We ran DFT-HSE06 on Cs2GeCl5Br (space group I4mm) (-0.8% uniaxial strain along [110]) and found that its calculated min. direct gap is 3.229 eV.
We ran DFT-HSE06 on Tl2PbCl6 (space group P-3m1) and found that its calculated min. direct gap is 2.749 eV.